DFT results

Co1 Nb3 in Pm-3n
functional: BEEF-vdW
density of states within about 0.4 eV of the Fermi level: 1.082 states/eV per atom
shear modulus (Hill average): 83.32 GPa
Young's modulus (Hill average): 217.9 GPa
elastic constant C11: 366.8 GPa
elastic constant C12: 99.53 GPa
elastic constant C44: 60.15 GPa

Fe5Si3 in P63/mcm, Cu substituting for Si, 1 in 12
functional: r2SCAN
density of states within about 0.4 eV of the Fermi level: 0.595 states/eV per atom
spin polarisation near the Fermi level: -54.53 %
net spin moment of the cell: 40.8 μB
largest spin moment on one atom: 2.873 μB

C1 Lu3 Tl1 in Pm-3m, Si(C), 1 in 8
functional: r²SCAN+SOC
remark: doubtful
density of states within about 0.4 eV of the Fermi level: 0.202 states/eV per atom

Ba2 In1 O1 Sr1 in P4/mmm
functional: MVS
density of states within about 0.4 eV of the Fermi level: 0.517 states/eV per atom

Co1 Fe5 Ni2 in P1, close pair
functional: HSEsol
density of states within about 0.4 eV of the Fermi level: 0.325 states/eV per atom
spin polarisation near the Fermi level: -34.92 %
net spin moment of the cell: 36.66 μB
largest spin moment on one atom: 3.143 μB

Cu4 Mg1 Ti1 in P4/mmm, V(Ti)^0, 24-atom cell
functional: PBEsol
density of states within about 0.4 eV of the Fermi level: 0.556 states/eV per atom
spin polarisation near the Fermi level: 5.03 %
largest spin moment on one atom: 0.288 μB

Cu3Ag3O2 in P1
functional: PBEsol
density of states within about 0.4 eV of the Fermi level: 0.295 states/eV per atom
shear modulus (Hill average): 33.08 GPa
Young's modulus (Hill average): 91.62 GPa
highest zone-centre vibration of the computed cell: 473.3 cm⁻¹
energy of mixing from Ag3O and Cu3O in the P-31m structure: 19.56 meV/atom
Poisson's ratio (Hill average): 0.385

B1 Pd6 Y2 in Fm-3m, V(B)^0, 36-atom cell
functional: r²SCAN+SOC
density of states within about 0.4 eV of the Fermi level: 0.270 states/eV per atom